Simulation summary

compound, space group, case, functional, remark, result
baddeleyite-type HfO₂, -, "Liᵢ, net spin 0 μB at charge +1 and 1 μB at charge 0", HSE06, one charge is never the lowest (negative U); the host also self-traps holes; such energies were too low in their lab check, "photon energy of vertical emission on hole capture at charge 0, if radiative 4.44 eV"
Σ3 (55-1)/(117)[1-10] asymmetric tilt grain boundary in rock-salt TiC, -, -, PBEsol + Landauer transport, the same calculation in r2SCAN missed its lab check on pure metals' clean boundaries, Sharvin-corrected specific resistance 19.0 fΩ m²; R̄ (incident from (55-1) grain) 85.9 %; R̄ (incident from (117) grain) 85.4 %; Landauer–Büttiker conductance per unit area 0.04507 ×10¹⁵ S/m²
Pt in place of one Mo atom 2.4 Å below the Si-terminated Mo3Si(110) surface, -, -, r²SCAN+rVV10 on rescaled rev-vdW-DF2 geometries, the same calculation in rev-vdW-DF2 missed its lab check on pure metals, "substitution energy of Pt for Mo relative to bulk Pt and bulk Mo 0.70 eV; seg. energy (ref. like site at depth 4.1 Å, negative favors this site) -0.46 eV"
an adatom of H on free-standing monolayer PdS2 (pentagonal), -, -, rev-vdW-DF2, such values missed their lab check, charge-state transition level (+1/0) referenced to the VBM 0.30 eV; charge-state transition level (+1/0) under the CBM 1.00 eV; position of the +1/0 defect transition level relative to E_vac -5.48 eV; charge-state transition level (0/-1) referenced to the VBM 0.90 eV; charge-state transition level (0/-1) under the CBM 0.40 eV; position of the 0/-1 defect transition level relative to E_vac -4.88 eV
adsorbed Ti cluster of size n = 3 on Al(111), -, "lowest form found, unreacted with the surface", r²SCAN+rVV10, this method missed its lab check; its magnetic state differs between methods, E_b = [n E_adatom/slab − E_cluster/slab − (n − 1) E_slab]/n 0.84 eV; energy cost of splitting off one atom as an isolated adatom 1.63 eV; per-atom energy with the bulk metal as zero 1.08 eV; binding energy per atom relative to free atoms (positive = bound) 3.79 eV
pristine TiN(100), -, "reaction MoOF4 → MoOF4* (between the inhibitors) at a full inhibitor layer of butanethiol (bound by BuSH → C4H9S* + ½ H2; 5.6 per nm²), less one molecule per cell,, 1.78 nm² cell", rev-vdW-DF2//r²SCAN+rVV10, not checked against measurements; the reference layer relaxed to a lower form; the top may be a constrained point on the way into the layer, E_TS − E(separated reactants) -0.10 eV
Se diffusion along the Σ9 (221)[1-10] symmetric tilt grain boundary in fcc Ag, -, -, PBEsol, the same calculation in r2SCAN missed its lab check, "activation energy for diffusion along [1-10] (including any defect formation energy) 0.66 eV; activation energy for diffusion along [11-4] (including any defect formation energy) 1.07 eV; activation energy in the easiest direction minus the bulk value -0.81 eV; Q_gb − Q_v + E_seg (minimum over directions, E_seg < 0 for segregation) -1.17 eV"
hexagonal Ti, P6₃/mmc, "vacancy-mediated migration of Co, on Ti's site, paired with a vacancy of Ti", RPBE on r²SCAN geometries, the same calculation in r2SCAN missed its lab check on differences between solutes; a lower path may be missing, intrinsic diffusion activation energy (equilibrium vacancies) 2.63 eV; extrinsic diffusion activation energy (fixed vacancy concentration) 0.55 eV
glassy InGaZnO₄, -, "O atom (bonded to 2 In, 1 Ga and 1 Zn; 3.22 Å from the defect) at interstitial H (charge -1; as H on metal; nearest metals Zn at 1.6 Å, Ga at 1.8 Å, Ga at 2.7 Å, In at 3.1 Å and Ga at 3.3 Å)", r²SCAN, "not checked against measurements; a learned potential made the glass; usually not the lowest form at this charge; without the cell's charged background, about 0.2 eV higher per unit of positive charge; with the core hole its sign may differ", initial-state O 1s binding energy relative to the average for oxygen in the defect-free film 0.16 eV; initial-state chemical shift of the O 1s XPS binding energy from the same atom's defect-free value -0.09 eV
one Y atom on free-standing pristine monolayer 1H-MoTe2, -, where it lands, r²SCAN+rVV10, this method missed its lab check, "atom–sheet distance, measured from the sheet's mid-plane 3.85 Å"
"In-Ga-Zn oxide (amorphous, 4:2:3 metal atomic ratio)", -, "O atom (bonded to 1 In, 1 Ga and 2 Zn; 3.54 Å from the defect) at interstitial H (charge -1; as a hydroxyl; nearest metals Zn at 2.4 Å, Zn at 2.6 Å, Ga at 2.7 Å, In at 2.8 Å and In at 2.8 Å)", HSE06 on r²SCAN geometries, "such values missed their lab check; a learned potential made the glass; metals trap two of the electrons, and in HSE06 such forms are almost never as stable as charge +1", ¹⁷O quadrupole coupling C_Q (eQV_zz/h) -2.76 MHz
an N dangling bond (backed by two Ga and one Al) with added H near the interface of Al2O3 on Al0.25Ga0.75N(0001), -, "1.3 Å into the Al0.25Ga0.75N from interface 2, the N face, (000-1), of Al0.25Ga0.75N against Al2O3", HSE06, one site in one model; shallow levels aren't counted; a lower structure may be missing, thermodynamically stable charge state for all Fermi levels in the Al₀.₂₅Ga₀.₇₅N gap 0.00 e
corundum (Al₂O₃), -, "Si_Al, charge 0, spin 1/2, about C3 symmetry, nucleus: O with 3 Al at 1.80 to 1.92 Å, 2.32 Å from the atom with the most spin, mean of 3 alike", PBEsol on HSE06 geometries, this charge is never the stable one, "¹⁷O hyperfine coupling (A_xx + A_yy + A_zz)/3 -96.7 MHz; axial component of the ¹⁷O hyperfine tensor, (A∥ − A_iso)/2 -11.2 MHz; C_Q(¹⁷O) 2.14 MHz; site spin magnetisation (Voronoi-cell integration) 0.086 electrons"
the gas-phase dissociation HfCp2F⁻ → HfCpF⁻ + Cp, -, -, ωB97M-V//ωB97X-D3(BJ), not checked against measurements, 0 K dissociation energy 4.06 eV
antipolar Pbca phase of ZrO₂ with Y substituted on 6.25% of the cation sites and 1.56% of the O sites vacant for charge compensation, -, "clamped to the polar phase's (001) plane at -2% biaxial strain, in its own lowest orientation, one quasi-random Zr30Y2O63 cell", r²SCAN, not checked against measurements, computed VBM–CBM gap (counting any defect levels) 3.93 eV
cation-codoped polar orthorhombic ZrO₂ containing Lu (6.25% of cation sites) and Ta (6.25% of cation sites), -, "stress-free, one quasi-random Zr28Lu2Ta2O64 cell, uniform polarization reversal with the polar and spacer layers swapping roles", LDA, not checked against measurements, "E_reversed − E_initial (dopants fixed in place) -1.0 meV per formula unit; spontaneous polarisation along c, taken as half the switched charge 56.5 μC/cm²"
Ta2N, P-31m, "Ta migration by the vacancy mechanism, self-diffusion, rich limits set by the pure elements or spontaneous vacancies, ignoring other compounds", optB86b-vdW on r²SCAN geometries, the same calculation in r2SCAN missed its lab check; diffusion in real samples may be far faster, "E_a for diffusion, equilibrium c_v, Ta-rich 6.23 eV; E_a for diffusion, equilibrium c_v, N-rich 4.68 eV"
"(Ga, H) co-doped anatase TiO₂ (2 Ga_Ti + 2 H_i in 8 f.u.)", -, "lowest arrangement found, stress-free, space group P21, the ideal anatase cell's axes a ≤ b", PBEsol, the same calculation in r2SCAN+rVV10 missed its lab check, ω_soft (E ∥ a) 248 cm⁻¹; soft-mode frequency ω_s in the b direction 248 cm⁻¹; soft-mode frequency ω_s in the c direction 291 cm⁻¹; relative weight of the soft mode in the phonon part of the permittivity (E ∥ a) 0.13; fraction of the b-axis ionic permittivity due to the soft mode 0.13; c-axis soft-mode contribution normalized to the c-axis ionic dielectric constant 0.29
Cl in place of one Al atom in the top plane of the Al/Co-terminated CoAl(110) surface, -, Cl relaxes off the site, rev-vdW-DF2, this method missed its lab check on pure metals, "energy to replace one aluminum atom with chlorine, referred to gaseous HCl less half a molecule of H₂ and to solid aluminum 1.31 eV; seg. energy (ref. like site at depth 4.1 Å, negative favors this site) -3.98 eV"
the reaction HCN* → CN* + H* on Co(0001), -, -, optB88-vdW//rev-vdW-DF2, the same calculation in rev-vdW-DF2 missed its lab check, reaction barrier measured from the adsorbed reactant 0.94 eV; energy of the activated complex relative to the reactant in the gas phase -0.81 eV
SiI₂CH₂CHCH₂(a) → SiICH₂CHCH₂(a) + I(a) on the Si-terminated (111) face of NiSi₂, -, -, rev-vdW-DF2, this method missed its lab check, reaction barrier measured from the adsorbed reactant 0.44 eV
a-Ga-Zn-O (cation ratio Ga:Zn = 1:1), -, "Zn atom (neighbours O at 1.93, 1.94, 1.96 and 2.28 Å; nearest metal Zn at 2.84 Å; 2.06 Å from the defect) at an O vacancy (charge +1; the missing O was bonded to 1 Ga and 3 Zn; nearest metals Zn at 1.9 Å, Zn at 2.0 Å, Zn at 2.1 Å, Ga at 2.1 Å and Ga at 3.2 Å)", LAK on r²SCAN geometries, not checked against measurements; a learned potential made the glass; the isotropic part lacks core polarization; this form is never the stable one in HSE06, Fermi contact term a_iso for ⁶⁷Zn 55.5 MHz; smallest-magnitude ⁶⁷Zn A-tensor principal component 50.8 MHz; ⁶⁷Zn HFC tensor principal value of intermediate magnitude 52.2 MHz; ⁶⁷Zn hyperfine coupling A_zz (largest-magnitude principal value) 63.3 MHz
orthorhombic Ni₂Si, Pnma, "one F atom captured by the Ni monovacancy, the lowest of the inequivalent Ni sites", r²SCAN, not checked against measurements, common logarithm of the vacancy content per matrix atom that puts half of the F in F–vacancy complexes at 100 °C -26.8; common logarithm of the vacancy content per matrix atom that puts half of the F in F–vacancy complexes at 400 °C -15.1; common logarithm of the vacancy content per matrix atom that puts half of the F in F–vacancy complexes at 800 °C -9.6
an adlayer of SiCl on Rh(211), -, 1.07 nm² cell, rev-vdW-DF2, "the surface itself rearranges; at best metastable in rev-vdW-DF2; a forced packing, past saturation", WF at 13.1 per nm² 5.29 eV; mean Bader charge per adsorbate at 13.1 per nm² 0.64 e
a-TiO₂ with an OH site density of 4.1 sites/nm², -, "tricarbonyl(trimethylenemethane)ruthenium adsorbed on a full inhibitor layer of aniline (bound by aniline + OH* → C6H6N* + H2O; 2.7 per nm²), less one molecule per cell,, 1.46 nm² cell, gas at 10 Pa", transition-state theory on rev-vdW-DF2//r²SCAN+rVV10, not checked against measurements; one patch of a glass that a learned potential made; with estimated vibrations, "log10(equilibrium coverage) of the molecularly adsorbed species at 250 °C, as a fraction of sites and with reactions neglected -8.3"
Al(CH3)2Cl adsorbed on Al-terminated θ-CuAl2(001) precovered with 2.2 acac per nm², -, "1.83 nm² cell, acac: acetylacetonate", RPBE//rev-vdW-DF2, the same calculation in rev-vdW-DF2 missed its lab check on clean surfaces; the surface itself rearranges; the layer has a lower arrangement that the search missed, adsorption energy E_ads (negative = bound) 0.12 eV
wurtzite MgO with 8 Be for Mg in 16 formula units, -, "one quasi-random cell, stress-free, space group P1", HSE06 on r²SCAN+rVV10 geometries, not checked against measurements; the wurtzite cell's phonons weren't tested, computed VBM–CBM gap 6.38 eV
the reaction CCF* → CF* + C* on Ir(111), -, -, harmonic transition-state theory on RPBE//rev-vdW-DF2, the saddle has no imaginary mode on a rigid slab; DFT didn't follow the whole path, "200 °C forward rate constant, log10(k/s⁻¹) 6.8; 300 °C forward rate constant, log10(k/s⁻¹) 7.8; 400 °C forward rate constant, log10(k/s⁻¹) 8.6; common logarithm of the rate constant of the back reaction in s⁻¹ per site, at 300 °C and unit coverages -0.1"
hafnon (HfO₄Si), -, B_Hf, HSE06, a further charge may be stable; not checked against measurements, q_max (stable charge states) 3 e; minimum stable charge state -1 e
bare W(110), -, "reaction [C5H13O2Si]* + Ru(tmm)(CO)3 → [C5H13O2Si]Ru(tmm)(CO)2* + CO (Ru(tmm)(CO)3 = tricarbonyl(trimethylenemethane)ruthenium) at a full inhibitor layer of trimethoxy(propyl)silane (bound by Si(nPr)(OMe)3 → SiC5H13O2* + CH2O* + ½ H2; 2.0 per nm²), 1.48 nm² cell", optB88-vdW//r²SCAN+rVV10, not checked against measurements; the separated products may be too high, reaction energy from the separated reactants to the separated products 1.34 eV
gaseous Mo(NH3), -, name: amminemolybdenum, ωB97M-V//ωB97X-D3(BJ), not checked against measurements; the ion is at best metastable, vertical detachment energy of the anion 0.33 eV
isolated system of one neutral cobalt atom and one neutral ruthenium atom, -, "lowest electronic state found, classical scattering by the repulsive part of the potential, by centre-of-mass energy", scalar-relativistic r²SCAN, not checked against measurements, elastic momentum-transfer cross section Q_m at 100 eV 3.65 Å²; elastic momentum-transfer cross section Q_m at 300 eV 2.38 Å²; elastic momentum-transfer cross section Q_m at 1000 eV 1.37 Å²; elastic momentum-transfer cross section Q_m at 3000 eV 0.741 Å²